According to DFT-r2SCAN, an In atom (with a share of the trapped electrons; neighbours O at 2.10, 2.17 and 2.28 Å; nearest metal Ga at 2.66 Å; 1.72 Å from the defect) at an O vacancy with one H 3.6 Å away (charge -1; as H on metal; the missing O was bonded to 1 In, 2 Ga and 1 Zn; the metals nearest to the vacant site are Ga at 1.3 Å, In at 1.7 Å, Zn at 2.7 Å, Ga at 3.1 Å and Zn at 3.3 Å) in amorphous In-Ga-Zn-O (In:Ga:Zn = 2:1:3) (remark: such values missed their lab check, which had only other elements; a learned potential made the glass; metals trap two of the electrons, and in HSE06 such forms are almost never as stable as charge +1; the sign means little, as η is near 1) has a C_Q(¹¹⁵In) of -312 MHz and an asymmetry η$_{Q}$ of the quadrupole coupling tensor of 0.95.
According to rev-vdW-DF2, the band of the antisymmetric deformation of SiH3 bonded to Si (2 modes per cell) at the reacting site after the step SiH3Cl(g) → SiH3* + Cl* (at the two atoms of one dimer (bare Si and bare Si)) on otherwise H-covered Si(001)-2×1 (2.4 nm² cell) (remark: not checked against measurements; the product may have lower forms) has an IR intensity per cell with the field normal to the surface of 1.4 km/mol.
At the r2SCAN+rVV10 on rescaled r2SCAN geometries level, a F interstitial ($\mathrm{F_{i}}$) in orthorhombic IrSi (Pnma, orthorhombic) (lowest-energy site, F referenced to HF with H$_{2}$ as by-product) (remark: not checked against measurements) shows a solution energy without ZPE correction of 3.28 eV and a solution energy including r2SCAN zero-point energy of 3.22 eV.
According to rev-vdW-DF2, an ordered monolayer of the phosphonic acid C7H9O3P (R-PO(OH)2 → RPO3H* + H*, R = benzyl, H* on a surface anion) on bare monoclinic ZrO2(-111) (4.51 molecules per nm², 2 per cell) (remark: this kind of calculation missed its lab check; a proton has passed between the heads, so the equation gives their average form) has a monolayer thickness d between the uppermost atoms of the uncoated substrate and of the molecules, neglecting H of 7.4 Å.
At the RPBE level, indium diffusion along the CSL heterointerface of Rh(111) and O-terminated low-quartz SiO$_{2}$(0001) (13:4 coincidence cell, rotation angle 13.9°, SiO$_{2}$ strained by -1.5% and -1.5%) (remark: the same calculation in r2SCAN missed its lab check; an idealized interface) shows a migration energy of the In–vacancy pair on Rh sites along [$\bar{1}$01] of 2.54 eV and a migration energy of the In–vacancy pair on Rh sites along [1$\bar{2}$1] of 2.54 eV.
At the r2SCAN+rVV10 level, a rutile TiO$_{2}$ supercell (16 formula units) containing 1 interstitial Li plus 1 In substituting for Ti (lowest-energy configuration found, zero stress, space group P1) (remark: not checked against measurements; the rutile cell can't hold a distortion that may lower it) shows an average distance from Ti to its bonded neighbors of 1.950 Å, a shortest bond distance involving titanium of 1.834 Å, an effective coordination number (ECN) of titanium of 5.7, a maximum displacement of titanium atoms from their ideal sites of 0.26 Å, an average distance from In to its bonded neighbors of 2.116 Å and a shortest bond distance involving indium of 2.105 Å.
According to r2SCAN+rVV10, the ligand transfer F* + TiCl4 → Cl* + TiFCl3, which hands Cl to a top Sc atom (originally bonded to 5 F; already with 1 Cl in place of as many F) on ScF$_{3}$(100), fivefold site (surface area of 1.62 nm² per cell) (remark: this method missed its lab check on barriers; a higher saddle may lie on the way; a lower path may exist; other bonds change too; the products lie above the transition state; the saddle covers only part of the step) has an activation energy E$_{a}$, referenced to the adsorbed state of 0.09 eV, a transition-state energy vs. reactants at infinite separation of -1.17 eV and an overall barrier including desorption (largest rise from any state to a later one) of 1.64 eV.
According to DFT-r2SCAN, the (10$\bar{1}$0) facet of hexagonal IrAl$_{3}$ (P6$_{3}$/mmc, hexagonal) (Na3As-type structure, 18.5 Å slab, relaxed in the 1×1 cell, a cut that shares one atomic plane's atoms between the two sides, with Al outermost on both sides, for the Ir atom 2.47 Å below the outermost atom) has an outward relaxation relative to the bulk-terminated position of -0.07 Å, an in-plane displacement from the bulk position of 0.00 Å, a partial charge from Bader analysis of -5.01 e and a closest Ir-Al contact of 2.441 Å.
According to DD-PBE0 on r2SCAN geometries, an extra Y atom in amorphous ZrO2 (charge +3, mean over cells) (remark: not checked against measurements; a learned potential made the glass; a lower path may be missing) has an E$_{m}$ for migration 10 Å away from the lowest-energy site of 4.63 eV.
At the DD-r2SCAN level, a defect pair of substitutional Al on the Ga site and an O monovacancy ($\mathrm{Al_{Ga}}$–$\mathrm{V_{O}}$) in beta-Ga$_{2}$O$_{3}$ (C2/m, monoclinic) (CN(O site) = 3 Ga at 1.91 Å on average, CN(Ga site) = 6 O at 2.00 Å on average, total moment 1 μ_B in the +1 charge state and 0 μ_B in the 0 charge state, using the metastable structure of the 0 charge state) (remark: one charge is never the lowest (negative U); the pair isn't bound at some charges; one vibration describes it poorly; such values missed their lab check) shows a Huang-Rhys parameter for charge state +1, from the relaxed geometry of charge state 0 of 69, a ħω_eff, charge state q = +1, along the +1/0 configuration coordinate of 27 meV, a Huang-Rhys parameter for charge state 0, from the relaxed geometry of charge state +1 of 51 and a ħω_eff, charge state q = 0, along the +1/0 configuration coordinate of 23 meV.
According to DFT-HSE06, a defect pair of substitutional Ga on the Al site and substitutional N on the O site ($\mathrm{Ga_{Al}}$–$\mathrm{N_{O}}$) in α-Al$_{2}$O$_{3}$ (R$\bar{3}$c, rhombohedral) (charge 0, spin 1/2, about C1 symmetry, nucleus: O with 4 Al at 1.87 to 2.03 Å, 2.69 Å from the atom with the most spin) has a spin-up minus spin-down p occupation in the atom's PAW sphere of 0.034 electrons.
At the binary-encounter-Bethe (BEB) theory on G0W0 levels//ωB97X-D3(BJ) level, gaseous BClI (name: chloroiodoboron) (remark: not checked against measurements) shows an incident electron energy at maximum ionization cross section of 60 eV.
According to PBEsol on HSE06 geometries, substitutional Hg on the Sn site ($\mathrm{Hg_{Sn}}$) in rutile SnO$_{2}$ (P4$_{2}$/mnm, tetragonal) (charge -1, spin 1/2, about C2h symmetry, nucleus: O with 2 Sn at 2.03 Å and 1 Hg at 2.18 Å, 2.18 Å from the atom with the most spin, mean of 2 alike) has a ¹⁷O A$_{iso}$ of -40.2 MHz, a ¹⁷O anisotropic hfi parameter (A∥ − a)/2 of -24.7 MHz, an e²qQ/h for ¹⁷O of 7.72 MHz and a site spin magnetisation (Voronoi-cell integration) of 0.158 electrons.
At the DFT-r2SCAN level, substitutional Ba on the La site ($\mathrm{Ba_{La}}$) in hexagonal La$_{2}$O$_{3}$ (P$\bar{3}$m1, trigonal) shows a nearest-neighbor Ba-O distance (charge state +1) of 2.54 Å, a Δr(Ba) from the lattice site, q = +1 of 0.23 Å, a nearest-neighbor Ba-O distance (charge state -1) of 2.55 Å and a Δr(Ba) from the lattice site, q = -1 of 0.10 Å.
According to r2SCAN+rVV10, an adsorbed tungsten cluster of 2 atoms on clean monoclinic WO$_{3}$(001) (lowest-energy non-flat-lying structure) (remark: may include a change of the surface itself; an atom lies within the surface) has a shortest W-W internuclear distance in the cluster of 2.26 Å, a shortest bond length to surface O of 1.92 Å, a cluster net charge from Bader analysis of 2.60 e, a cluster net spin magnetic moment from Hirshfeld analysis of 0.0 μB and a binding energy of the cluster to the surface, relative to the free cluster in the same frozen geometry (positive if bound) of 8.19 eV.
According to RPBE on r2SCAN geometries, vacancy-assisted Nb migration in hexagonal ZrB$_{2}$ (P6/mmm, hexagonal) (substitutional on the Zr site, paired with V_Zr) (remark: the same calculation in r2SCAN missed its lab check; may not be converged with the cell's size) has an activation energy of diffusion at a fixed vacancy concentration of 6.18 eV.